According to r2SCAN+rVV10, chalcopyrite lithium indium telluride has an electron mass (in the ab plane) of 0.26 m_e and an electron mass (along c) of 0.32 m_e.
At the DFT-r2SCAN level, Mg8In2Bi in C2/m shows a mean Bader charge (Mg) of 0.99 e, a mean Bader charge (In) of -2.64 e and a mean Bader charge (Bi) of -2.63 e.
According to DFT-r2SCAN, orthorhombic Al3AuV12 in Pmmm has a density of 6.57 g/cm³.
At the r2SCAN+rVV10 level, NaAmSe2 in R-3m shows a sizes of spin moments (with spin-orbit coupling, Am) of 5.79 μB and a net spin moment (with spin-orbit coupling) of 5.85 μB per formula unit.
At the r2SCAN+rVV10 level, tetragonal RuBaAs in P4/nmm shows a volume of 28.5 Å³ per atom.
According to DFT-r2SCAN, tetragonal NiCoCaGe2 in I-4m2 has a magnetic moment of 0.00 μB per atom.
At the DFT-r2SCAN level, hexagonal InCu2Y in P6_3/mmc shows an absorption of a small sphere in water (400 to 700 nm) of 17 μm²/μm³ and an absorption of a small sphere in water (700 to 1350 nm) of 9.3 μm²/μm³.
At the DFT-HSE06 level, MnF4 in C2/c shows a calculated least direct gap of 3.56 eV.